| crystal | symmetry | case | method | remark | result |
|---|---|---|---|---|---|
| AsNb | I4₁md | substrate-free layer, 1.77 nm thick, parallel to the (001) plane, 12 atomic layers, unlike faces with the top one Nb-terminated, with 8.3 H atoms/nm² adsorbed in an ordered layer on the top face | r2SCAN | magnetic here, unlike the bulk, perhaps spuriously | relaxed d_1,2 (top layer = 1) 0.919 Å; relaxed d_2,3 (top layer = 1) 1.973 Å; relaxed d_3,4 (top layer = 1) 0.982 Å |
| Si₂Ti | Cmcm | interstitial F (Fᵢ), most stable site, F next to 1 Si and 2 Ti | r2SCAN | - | d_min(F-Si) 1.69 Å; d_min(F-Ti) 2.08 Å; separation of the fluorine atom from the closest ideal F-neighboring silicon lattice site 1.15 Å |